Computed values

Crystal  System  Theory  Remark  Length of the new B-N bond in the product [angstrom]
amorphous Si2N2O slab bearing NH2 (1.7 nm⁻²), OH (3.4 nm⁻²) and NH (3.4 nm⁻²)  reaction N-H* + B2H6 → N-B2H5* + H2, A = 1.18 nm² per cell  r²SCAN+rVV10  its edge-sharing tetrahedra may be unusually reactive; one patch of a glass that a learned potential made; other bonds change too; the slab has a lower form  1.43